Simulation summary

compound, space group, case, theory, remark, result
Ga3Al4As6Sb, Imm2, "neutral Ga vacancy (site 2 of 3), 28-site supercell, all Δμ = 0 relative to the elemental phases", vdW-DF-cx, doubtful: it includes the strain energy of another functional's geometry, formation enthalpy 3.20 eV
Ca2N2S, C2/c, -, DFT (LDA), -, mean density of states in a window of roughly ±0.2 eV centred on E_F 0.506 states/eV per atom
Y4Ag3Zn, P4/mmm, "(110) surface plane, slab thickness = 12.6 Å", DFT-r2SCAN, -, mean density of states in a window of roughly ±0.2 eV centred on E_F 0.815 states/eV per atom
ScNbSi, P4/nmm, "(100) surface, 9.6 Å film", r²SCAN+rVV10, doubtful: it includes the strain energy of another functional's geometry, γ_surf 2.26 J/m2
Hf2Co3Al, P6_3/mmc, "(10-10) surface plane, slab thickness = 13.0 Å", SG4, -, mean density of states in a window of roughly ±0.2 eV centred on E_F 0.948 states/eV per atom
Pd3Ag4, Immm, "(100) surface plane, slab thickness = 5.6 Å", DFT-r2SCAN, -, workfunction 4.54 eV
V5W4Ru, -, "(101)-oriented slab, film thickness ~9 Å, {510}-oriented with respect to the parent cubic axes, Nb in place of the outermost V", DFT-PBEsol, -, average nearest-neighbor distance ⟨d_NN⟩ 2.560 Å; vertical height h between the lowest and highest atoms 8.344 Å; d_NN between a substituted site and the rest of the film 2.546 Å
Ca4Mg3, R-3, "(11-20) surface, 14.9 Å film", DFT-r2SCAN, -, γ_surf 0.63 J/m2